DFT results

ScRhSi2 [Pnma] by DFT (r2SCAN) → formation energy -0.9 eV/atom
Co2(PO4)F [P-1] by r2SCAN+U → calculated smallest valence-to-conduction band separation at the same k-point 3.50 eV
Pb5(AsO4)3Cl [P63/m] by hybrid DFT (HSE06) → calculated smallest valence-to-conduction band separation at the same k-point 4.48 eV
beryllium chloride BeCl2 [P-3m1] by vdW-DF3-opt2 → magnetization M 0.0 Bohr magnetons per atom
silver cobalt fluoride AgCoF3 [Pm-3m], start: HSE06 by G0W0 from HSE06 → G₀W₀(HSE06) fundamental gap 3.61 eV, smallest same-spin direct gap from G0W0 on top of HSE06 3.65 eV, splitting between majority- and minority-spin conduction band edges in HSE06-based G0W0 0.00 eV, VBM exchange splitting ΔE_ex (G₀W₀/HSE06) 0.00 eV
CrBS3 [R-3] by DFT-PBE → site magnetic moment (max.) 2.41 μB, spontaneous magnetization 0.00 T, min(E_non-FM) − E_FM -219 meV per magnetic atom
strontium manganese nitride Sr2MnN3 [P-62m] by a learned potential, on a structure that the potential relaxed and DFT didn't → volume after relaxation with a machine-learning interatomic potential instead of DFT 16.01 Å³ per atom, energy of formation ΔE_f from a machine-learned interatomic potential at the geometry optimized with that potential rather than DFT -0.510 eV/atom, machine-learned force field energy above the hull of competing phases (MLFF-optimised geometry, not optimised by DFT) 246 meV/atom
lithium palladium sulfide LiPdS [P4/nmm] by DFT (r2SCAN) (remark: the magnetic order is undecided) → site magnetic moment (max.) 0.55 μB, spontaneous magnetization 0.00 T, spin polarization ratio at the Fermi energy (absolute value) 0.0 %, min(E_non-FM) − E_FM -2.5 meV per magnetic atom
uranium oxide U3O8 [Cmcm] by r2SCAN+U → shear modulus 59 GPa, Young's modulus (Y) 157 GPa [experimental value: U3O8 (Amm2): Young's modulus 172.2 GPa (293 K)]
Li3MnF6 [C2/m] by r2SCAN+U → formation energy -3.0 eV/atom
Rb4NaCr3F12 [I41md] by r2SCAN+U → formation energy -3.0 eV/atom
SbSiI7 [P63] by hybrid DFT (HSE06) → calculated energy gap 2.8 eV
MnPt(CN)2 [I-4m2] by DFT (r2SCAN) → density 6.21 g/cm3, energy of cohesion 5.53 eV/atom, electronic density of states at the Fermi level N(E_F) 0.028 per eV per atom
TaVRu2 [Fm-3m] by DFT (r2SCAN) → magnetization M 0.0 Bohr magnetons per atom
cerium niobium oxide CeNb2O6 [Pnma] by r2SCAN+U (remark: the magnetic order is undecided) → site magnetic moment (max.) 0.97 μB, spontaneous magnetization 0.14 T, spin polarization ratio at the Fermi energy (absolute value) 20 %, min(E_non-FM) − E_FM 2 meV per magnetic atom
ThMnSbN [P4/nmm] by r2SCAN+rVV10, at 300 K with vibrations → phonon-corrected volume V at 300 K from the r2SCAN meta-GGA 21.16 Å³ per atom
lithium manganese oxide Li2MnO2 [Fdd2] by DFT (r2SCAN) → largest altermagnetic band splitting 0.16 eV, mean altermagnetic spin-splitting energy ⟨ΔE⟩ 0.038 eV, E(lowest non-altermagnetic order) − E(lowest altermagnetic order) 50.2 meV per magnetic atom
copper nickel oxide CuNi2O3 [Cmcm] by DFT (r2SCAN) → formation energy -1.0 eV/atom
magnesium molybdenum nitride MgMoN2 [P63/mmc] by DFT (r2SCAN) → shear modulus 202 GPa, Young's modulus (Y) 483 GPa
Sr2MgO2I2 [I4/mmm] by HSEsol → calculated energy gap 5.2 eV
Li-Pt-Pb compound Li2PtPb [R3m] by DFT (r2SCAN) → formation energy -0.4 eV/atom
CaWN2 [P63/mmc] by hybrid DFT (HSE06) → calculated energy gap 0.5 eV
CsTlPdF6 [F-43m] by DFT (r2SCAN) → site magnetic moment (max.) 1.34 μB, spontaneous magnetization 0.00 T, min(E_non-FM) − E_FM -79 meV per magnetic atom
lithium calcium magnesium nitride Li2CaMgN2 [I-42d] by DFT (r2SCAN) → atomic volume 12 Å³ per atom